formula	symmetry	theory	remark	result
Sc₃GaO	No. 15	r2SCAN meta-GGA	-	elastic constant C11 182 GPa; elastic constant C12 57.7 GPa; elastic constant C13 32.6 GPa; elastic constant C22 142 GPa; elastic constant C23 58.6 GPa; elastic constant C33 189 GPa
Ba₂TaMoN₅	No. 36	r2SCAN meta-GGA	-	elastic constant C44 44.1 GPa; elastic constant C55 35.8 GPa; elastic constant C66 48.5 GPa
Sr₃Cu₃(PO₄)₄	No. 14	r2SCAN meta-GGA	-	elastic constant C44 51.1 GPa; elastic constant C55 39.0 GPa; elastic constant C66 31.8 GPa; elastic constant C15 1.2 GPa; elastic constant C25 3.8 GPa; elastic constant C35 -1.4 GPa
V4Rh5Pt4	I4/m	r2SCAN meta-GGA	-	elastic constant C16 -15.5 GPa
BaP₃	No. 12	r²SCAN+rVV10	-	elastic constant C46 -2.1 GPa
YHfGe4	Amm2	r2SCAN meta-GGA	-	elastic constant C44 71.2 GPa; elastic constant C55 80.2 GPa; elastic constant C66 87.9 GPa
Pt₆ZnGa₈	No. 148	r2SCAN meta-GGA	-	elastic constant C15 -8.5 GPa
NdAg₂Ge₂	No. 139	r2SCAN meta-GGA	-	elastic constant C11 149 GPa; elastic constant C12 55.0 GPa; elastic constant C13 66.4 GPa; elastic constant C33 144 GPa; elastic constant C44 57.5 GPa; elastic constant C66 42.1 GPa
RhZn2	Cmcm	r2SCAN meta-GGA	-	elastic constant C11 213 GPa; elastic constant C12 131 GPa; elastic constant C13 132 GPa; elastic constant C22 238 GPa; elastic constant C23 98.6 GPa; elastic constant C33 288 GPa
CaCuF6	C2/m	r2SCAN meta-GGA	elastically unstable	elastic constant C44 15.9 GPa; elastic constant C55 32.4 GPa; elastic constant C66 26.1 GPa; elastic constant C15 4.7 GPa; elastic constant C25 -5.9 GPa; elastic constant C35 33.5 GPa
V₆WRh	No. 65	r2SCAN meta-GGA	-	elastic constant C11 385 GPa; elastic constant C12 151 GPa; elastic constant C13 149 GPa; elastic constant C22 306 GPa; elastic constant C23 222 GPa; elastic constant C33 311 GPa
Cs5FeO4	P21/c	r²SCAN+U+rVV10	-	elastic constant C46 0.7 GPa
GdMnO3	Pnma	r²SCAN+U	-	elastic constant C44 84.7 GPa; elastic constant C55 78.5 GPa; elastic constant C66 95.9 GPa
YAg₅S₄	No. 71	r2SCAN meta-GGA	elastically unstable	elastic constant C44 12.6 GPa; elastic constant C55 8.8 GPa; elastic constant C66 -16.2 GPa
ZnSeO₃	No. 14	r2SCAN meta-GGA	-	elastic constant C46 8.7 GPa
BaNi2In2	C2/m	r2SCAN meta-GGA	-	elastic constant C11 50.8 GPa; elastic constant C12 33.6 GPa; elastic constant C13 32.1 GPa; elastic constant C22 81.6 GPa; elastic constant C23 56.8 GPa; elastic constant C33 110 GPa
SrCaMnO₄	No. 107	r²SCAN+U	-	elastic constant C11 286 GPa; elastic constant C12 76.7 GPa; elastic constant C13 81.6 GPa; elastic constant C33 267 GPa; elastic constant C44 78.1 GPa; elastic constant C66 96.4 GPa
Sr₂Al₂Ge₃	No. 12	r2SCAN meta-GGA	-	elastic constant C44 37.7 GPa; elastic constant C55 37.4 GPa; elastic constant C66 25.7 GPa; elastic constant C15 -9.3 GPa; elastic constant C25 6.9 GPa; elastic constant C35 -6.5 GPa
Al₂Se₂S	No. 12	r²SCAN+rVV10	-	elastic constant C11 37.2 GPa; elastic constant C12 12.2 GPa; elastic constant C13 5.4 GPa; elastic constant C22 126 GPa; elastic constant C23 16.1 GPa; elastic constant C33 112 GPa
Ti₃MnRu₄	No. 123	r2SCAN meta-GGA	-	elastic constant C11 404 GPa; elastic constant C12 129 GPa; elastic constant C13 125 GPa; elastic constant C33 368 GPa; elastic constant C44 93.8 GPa; elastic constant C66 99.9 GPa
MgNb₃Co₈	No. 156	r2SCAN meta-GGA	-	elastic constant C11 243 GPa; elastic constant C12 168 GPa; elastic constant C13 139 GPa; elastic constant C33 268 GPa; elastic constant C44 37.2 GPa; elastic constant C14 0.4 GPa
Ti₃Ni₅P₄	No. 6	r2SCAN meta-GGA	-	elastic constant C44 95.3 GPa; elastic constant C55 78.0 GPa; elastic constant C66 103 GPa; elastic constant C15 -5.7 GPa; elastic constant C25 -2.2 GPa; elastic constant C35 -17.6 GPa
MnV₂Se₄S₂	No. 160	r²SCAN+rVV10	-	elastic constant C11 130 GPa; elastic constant C12 33.8 GPa; elastic constant C13 14.6 GPa; elastic constant C33 41.9 GPa; elastic constant C44 9.5 GPa; elastic constant C14 0.8 GPa
Ba₂ScO₃Br	No. 129	r2SCAN meta-GGA	-	elastic constant C11 128 GPa; elastic constant C12 60.2 GPa; elastic constant C13 31.1 GPa; elastic constant C33 51.9 GPa; elastic constant C44 30.3 GPa; elastic constant C66 69.3 GPa